Computed values

## HfZrO4 (Pc), Ag on Hf's site, polar orthorhombic phase, Hf and Zr in alternate (001) planes, charge 0, spin 1/2, about C1 symmetry, nucleus: Ag with 5 O at 1.99 to 2.53 Å, part of the defect, 2.53 Å from the atom with the most spin
PBEsol on HSE06 geometries results
remark: transition-metal guests' couplings missed their lab check; the orbital term is left out, and may be large
isotropic component of the silver-107 hyperfine tensor: 2.58 MHz
¹⁰⁷Ag dipolar hyperfine coupling T (A$_∥$ = a$_{iso}$ + 2T): -5.37 MHz